Computed values

## Ta2Si (space group I4/mcm), dilute B solute on Si's site
r2SCAN meta-GGA results
heat of solution at saturation: 0.62 eV
change of volume: -7.0 Å³ per solute atom

## FeSi-type CoSi, dilute B substituting for Si
r2SCAN meta-GGA results
heat of solution at saturation: 1.24 eV
change of volume: -4.5 Å³ per solute atom

## tetragonal HfH2, manganese dissolved at low concentration
r2SCAN meta-GGA results
remark: it replaces Hf
heat of solution at saturation: 1.18 eV
change of volume: -3.3 Å³ per solute atom
solute moment: 3.4 μB

## ThCr2Si2-type BaRu2As2, yttrium dissolved at low concentration
r2SCAN meta-GGA results
remark: it replaces Ba
heat of solution at saturation: 1.43 eV
change of volume: -3.5 Å³ per solute atom

## ε-TaN (space group P-62m, no. 189), ruthenium dissolved at low concentration
r2SCAN meta-GGA results
remark: it replaces Ta
heat of solution at saturation: 2.20 eV
change of volume: -1.2 Å³ per solute atom

## nickel nitride (Ni3N) (space group P6322, no. 182), bismuth dissolved at low concentration
r2SCAN meta-GGA results
remark: it replaces Ni
heat of solution at saturation: 3.48 eV
change of volume: 16.2 Å³ per solute atom

## Ti2C (space group Fd-3m), dilute Se solute
r2SCAN meta-GGA results
remark: it replaces C
heat of solution at saturation: 2.42 eV
change of volume: 11.8 Å³ per solute atom

## C40 TaGe2, vanadium dissolved at low concentration
r2SCAN meta-GGA results
remark: it replaces Ta
heat of solution at saturation: 0.40 eV
change of volume: -3.7 Å³ per solute atom
solute moment: 0.8 μB